Compound, System, Theory, Remark, "Molecular E_ads, negative for exothermic adsorption [eV]"
amorphous MoO₃ with 4.1 OH/nm² (model of the native oxide on Mo), "MoCl5 adsorbed on a full inhibitor layer of ethanol (bound by EtOH + OH* → C2H5O* + H2O; 3.4 per nm²), surface cell area 1.46 nm²", rev-vdW-DF2//r²SCAN+rVV10, not checked against measurements; one patch of a glass that a learned potential made, -1.31
amorphous HfO2 with 6.7 OH per nm², "tetrakis(dimethylamido)hafnium adsorbed on a full inhibitor layer of (diethylamino)trimethylsilane (bound by SiMe3(NEt2) + H* → SiC3H9* + C4H11N; 2.5 per nm²), 1.19 nm² cell", HSE06-D3(BJ)//r²SCAN+rVV10, not checked against measurements; one patch of a glass that a learned potential made, -1.01
bare TiN(100), "bis(ethylcyclopentadienyl)ruthenium adsorbed on a full inhibitor layer of trichloro(propyl)silane (bound by Si(nPr)Cl3 → SiC3H7Cl2* + Cl*; 1.7 per nm²), 1.78 nm² cell", rev-vdW-DF2//r²SCAN+rVV10, not checked against measurements, -0.80
a-Si₃N₄ surface at coverages of 4.3 nm⁻² for F and 4.3 nm⁻² for NH, "(cyclopentadienyl)tris(dimethylamido)hafnium adsorbed, surface cell area 1.16 nm²", optB88-vdW//r²SCAN+rVV10, not checked against measurements; one patch of a glass that a learned potential made; the adsorbed molecule has a nearly broken bond; the slab has a lower form, -1.23